Simulation summary

We ran r2SCAN meta-GGA on CrNi7As2Te2 in I4/mmm and found that its mean Bader effective charge Q_B of Cr is 0.85 e, its mean Bader effective charge Q_B of Ni is -0.08 e, its mean Bader effective charge Q_B of As is -0.14 e and its mean Bader effective charge Q_B of Te is 0.00 e.

We ran r2SCAN+rVV10 on RbAg7Br12 in No. 204 and found that its magnetization M is 0.1 μB/atom.

We ran r2SCAN+rVV10 shifted to the HSE06 gap on K3NpSb2Te6 in No. 12 and found that its long-wavelength limit of the optical refractive index n_∞ is 3.06, its high-frequency dielectric constant is 9.38, its n at 589 nm is 3.91, its static electronic birefringence is 0.378, its birefringence value (Δn) at λ = 589 nm is 0.978 and its threshold energy for direct absorption of 1 per micrometer is 2.18 eV.

We ran r2SCAN+rVV10 on PbC12N4H10Cl2 in No. 2 and found that its C11 is 13.9 GPa, its C12 is 5.9 GPa, its C13 is 5.0 GPa, its C22 is 50.6 GPa, its C23 is 22.3 GPa and its C33 is 17.4 GPa.

We ran r2SCAN meta-GGA on LaCrAl11 in No. 12 and found that its C11 is 151 GPa, its C12 is 46.6 GPa, its C13 is 55.2 GPa, its C22 is 162 GPa, its C23 is 61.0 GPa and its C33 is 119 GPa.

When RbAtBr2 in No. 166 is calculated with r2SCAN+rVV10, the formation energy from the elements is -1.0 eV per atom.

We ran HSE06 hybrid DFT on CsNaOs2O8 in No. 164 and found that its maximum magnitude of the atomic-sphere moment μ(Os) is 0.32 μB and its maximum magnitude of the atomic-sphere moment μ(O) is 0.11 μB.

We ran r2SCAN meta-GGA on FeRhCu in I4mm and found that its saturation magnetic polarisation J_s is 1.22 T and its spin polarization at the Fermi level is 78 %.

We ran r2SCAN meta-GGA on Ag5HgSbO6 in No. 163 and found that its K/G is 5.68, its longitudinal speed of sound is 4.11 km/s, its speed of sound (transverse waves) is 1.55 km/s, its mean sound velocity v_m is 1.76 km/s, its Debye temperature is 215 K and its κ_ph,min is 0.67 W m-1 K-1.

We ran r2SCAN+U+rVV10 on Fe2PdCl6 in C2/c and found that its mean Fe Bader volume is 13.3 Å³, its mean Pd Bader volume is 17.4 Å³ and its mean Cl Bader volume is 28.4 Å³.

When LuBiO3 in No. 161 is calculated with r2SCAN shifted to the HSE06 gap + spin-orbit coupling, the threshold energy for direct absorption of 1 per micrometer is 3.87 eV, the calculated absorption onset relative to the band gap is 0.12 eV, the threshold energy for direct absorption of 10 per micrometer is 3.97 eV, the direct optical absorption coefficient α at λ = 589 nm is 0.00 per μm and the photovoltaic efficiency limit of a 0.5 μm film from direct optical transitions is 0.1 %.

We ran HSE06 hybrid DFT on Tl3CuO2 in No. 58 and found that its calculated bandgap energy is 0.7 eV.